Simulation summary

| crystal | symmetry | theory | remark | mixing enthalpy with respect to F-43m InP and F-43m AlP [meV per atom] |
|---|---|---|---|---|
| ordered Al0.25In0.75P | No. 215 | PET-OMat-S (machine-learned potential) | - | 6.848 |
| ordered Al0.5In0.5P | No. 115 | PW91 | doubtful: it includes the strain energy of another functional's geometry | 14.99 |
| ordered Al0.75In0.25P | No. 215 | PET-OMat-S (machine-learned potential) | - | 9.606 |